[r2SCAN] Ti on the Al site at the coincidence interface between IrAl(110) and O-terminated α-quartz SiO2(0001), one solute atom per 1.27 nm², matched at 10:6 surface cells, rotated by 0°, SiO2 strained by 1.4% and -0.6% (remark: not checked against measurements; an idealized interface, with no sites tried inside the SiO2; the partner has distorted; the host has moments that may be an artifact): segregation energy from a substitutional site in bulk IrAl (negative if bound) (most stable site) = -1.14 eV